Formula & Case & Theory & Remark & Log10 of the uptake rate on NH-covered TiN over that on SiO2 (250 °C) & Log10 of the uptake rate on NH-covered TiN over that on SiO2 (400 °C) & Log10 of the uptake rate on NH-covered TiN over that on SiO2 (550 °C) \\
\hline
TiN(111), with a full layer of NH in the places of the next N versus amorphous SiO2 with 4.1 OH per nm² & initial uptake of MoCl5 with no inhibitor, precursor partial pressure 10 Pa & transition-state theory on optB88-vdW//r2SCAN+rVV10 (no better than guessing on published processes) & r2SCAN+rVV10 missed its lab check on sticking probabilities; first steps on ideal surfaces, not a film's selectivity; one patch of a glass that a learned potential made; the slab has a lower form; this approach missed its lab check on selectivity; uptake on NH-covered TiN may be too high; uptake on SiO2 may be too low & 0.0 & -0.5 & -0.5 \\